Simulation summary

With HSE06, we obtain for the B–H complex (B_{Si}–H_{i}) in 4H-SiC (4H polytype, charge -1, spin 1/2, on the hexagonal site of Si, about C3v symmetry, nucleus: C with 4 Si at 1.88 to 1.91 Å, 4.33 Å from the atom with the most spin, mean of 3 alike) an isotropic ¹³C hyperfine coupling a of 28.2 MHz, an axial ¹³C hyperfine coupling b (A∥ = a + 2b) of 1.40 MHz, a net spin on the atom (in its Voronoi cell) of 0.017 electrons, a net s spin on the atom (in its PAW sphere) of 0.004 electrons and a net p spin on the atom (in its PAW sphere) of 0.008 electrons.